When AlIrTiMg in F-43m, cubic is calculated with vdW-DF-cx, the B_0 is 159 GPa.
When La6As3PSe2 in C2/m, monoclinic is calculated with DFT-r2SCAN, the B_0 is 72 GPa.
We ran r2SCAN+D3(BJ) on As2S2Se in R-3m, rhombohedral and found that its B_0 is 42 GPa.
We ran MACE-MPA-0 (machine-learned potential) on PtPd2Cu6 in C2/m and found that its B_0 is 150 GPa.
We ran PET-OMat-S (machine-learned potential) on ordered In0.5Al0.5P0.5As0.5 in P3m1, trigonal and found that its B_0 is 62 GPa.
We ran EAM (force field) on Ag6Cu in R-3 and found that its B_0 is 113 GPa.
When ordered Mg0.5Cd0.5SiAs2 in Ama2, orthorhombic is calculated with PET-MAD-S 1.6 (machine-learned potential), the B_0 is 58 GPa.
When Fe2AgSbTe4 in I-42m, tetragonal is calculated with DFT-r2SCAN (remark: not the ground state), the B_0 is 28 GPa.